First-principles data

When C on O's site next to Sr on Hf's site in HfO2 (Pca21) (charge +1, at a 3-fold site of O, C1 symmetry, local vibrational mode: the highest of 2) is calculated with RPBE at r2SCAN's lattice (remark: its lab check passed, but had no case like this), the vibrational frequency in the harmonic approximation is 1048 cm-1.